[RPBE] near-interface Si dangling bond with three C back-bonds at nitrided SiO₂ on polar-face 4H-SiC, 0.7 Å into the 4H-SiC from interface 1, the Si face, (0001), of 4H-SiC against nitrided SiO2, total charge 0, reaction: Si• + HCl → Si-Cl + H (remark: one path at one site in one model; not checked against measurements): barrier for the forward reaction = 0.27 eV, reverse activation energy = 0.39 eV, energy of the final state relative to the initial state = -0.12 eV